Calculated properties

formula	symmetry	system	theory	remark	result
amorphous In-Ga-Zn oxide (In:Ga:Zn = 10:1:1)	-	O atom (neighbours In at 2.16 Å (which has 5 O), In at 2.18 Å (5 O), Zn at 2.22 Å (5 O), In at 2.29 Å (6 O); 2.15 Å from the defect) at an O vacancy (charge +2; the missing O was bonded to 2 In and 1 Zn; nearest metals Zn at 1.7 Å, In at 2.5 Å, In at 2.6 Å, In at 3.4 Å and In at 3.5 Å), 1 eV broadening, energy scale calibrated to ZnO's measured peak	r²SCAN with a full core hole	such values missed their lab check; a learned potential made the glass	onset of the O K-edge absorption (where the cross-section reaches 0.25 Mb) 531.18 eV; centroid of the O K-edge absorption (over 528 to 548 eV) 537.94 eV; peak energy of the O K-edge absorption (1st of 3 peaks) 532.9 eV; peak energy of the O K-edge absorption (2nd of 3 peaks) 537.2 eV; peak energy of the O K-edge absorption (3rd of 3 peaks) 539.2 eV
a-In-Zn-O (cation ratio In:Zn = 1:5)	-	Zn atom (neighbours O at 1.94, 2.00 and 2.02 Å; H at 1.61 Å; nearest metal In at 2.85 Å; 1.61 Å from the defect) at an O vacancy with one H 4.0 Å away (charge -1; as H on metal; the missing O was bonded to 4 Zn; the metals nearest to the vacant site are In at 1.9 Å, Zn at 2.0 Å, Zn at 2.0 Å, Zn at 2.0 Å and In at 3.2 Å)	DFT-r2SCAN	not checked against measurements; a learned potential made the glass; it may ionize in a larger cell; metals trap two of the electrons, and in HSE06 such forms are almost never as stable as charge +1; without the cell's charged background, about 0.2 eV higher per unit of positive charge; with the core hole its sign may differ	initial-state Zn 1s binding-energy shift (relative to its element's mean in the defect-free film) 0.24 eV; initial-state Zn 1s binding-energy shift (relative to the same atom without the defect) 0.23 eV
single adatom of Co on Ru(0001) with one quarter of its top-layer sites taken by Sb	-	-	r²SCAN+rVV10	not checked against measurements; the slab's magnetism may be an artefact; the added element's arrangement is assumed	hopping diffusion barrier in the easiest direction 0.636 eV; barrier for exchange with a surface atom 0.782 eV
m-HfO<sub>2</sub>(001) on a-SiO<sub>2</sub>	-	Si atom (bonded to 1 F at 1.67 Å and 2 O at 1.70 to 1.86 Å; bonded to the added F; 1.8 Å into the amorphous SiO2 from the interface) at an O vacancy with added 2 F (charge -2; 0.2 Å into the amorphous SiO2 from the interface) in a stack	r²SCAN ΔSCF on HSE06 geometries	atoms' shifts narrowly missed their lab check; one small model of the interface; atoms move off their sites; the frozen core made Si's shifts 12% too large in test molecules	core-level Si 2p binding-energy shift (relative to the mean line inside the amorphous SiO2 without the defect) -3.57 eV
an adatom of Pt on free-standing monolayer GaS	-	-	dielectric-dependent range-separated hybrid r²SCAN	such values missed their lab check	transition level above valence band (+1/0) 0.60 eV; transition level below conduction band (+1/0) 3.69 eV; transition level relative to the vacuum level (+1/0) -6.74 eV; transition level above valence band (0/-1) 3.22 eV; transition level below conduction band (0/-1) 1.07 eV; transition level relative to the vacuum level (0/-1) -4.11 eV
NbC	Fm-3m	migration of the nitrogen interstitial	r²SCAN+rVV10 + harmonic transition-state theory on rescaled r²SCAN geometries and vibrations	not checked against measurements; the barrier differs much at the rougher settings that chose the path; most of the impurity would be trapped at vacancies, so a measured diffusivity would be lower	log10 of the diffusivity in m²/s (100 °C) -21.0; log10 of the diffusivity in m²/s (400 °C) -15.0; log10 of the diffusivity in m²/s (800 °C) -12.3; activation energy of diffusion (Arrhenius slope at 400 °C) 0.99 eV; log10 of the diffusion prefactor D0 in m²/s (400 °C) -7.7
reaction Ir(C2H4)2(acac)* → Ir(CH3C(O)CC(CH3)O)(C2H4)2* + H* on Ir(111) precovered with 7.4 Si per nm²	-	1.61 nm² cell, acac: acetylacetonate	RPBE//rev-vdW-DF2	the clean surface's value is doubtful	energy of the transition state less that on the clean surface, both relative to the gas -0.72 eV
gaseous NbMe	-	name: methylniobium	G0W0@ωB97X-D3(BJ)//ωB97X-D3(BJ)	not checked against measurements	binding energy of occupied level 1 (counted from the highest, with levels of like energy grouped) 6.8 eV; binding energy of occupied level 2 (counted from the highest, with levels of like energy grouped) 6.8 eV; binding energy of occupied level 3 (counted from the highest, with levels of like energy grouped) 7.2 eV; binding energy of occupied level 4 (counted from the highest, with levels of like energy grouped) 9.3 eV; binding energy of occupied level 5 (counted from the highest, with levels of like energy grouped) 9.6 eV; binding energy of occupied level 6 (counted from the highest, with levels of like energy grouped) 13.3 eV